Simulation summary

Calculations on the Sn–Mg complex (Sn_{Hf}–Mg_{Hf}) in monoclinic HfO2 with DFT-HSE06 (remark: shallow levels aren't counted) yield a q_min (most negative stable charge) of -4 e.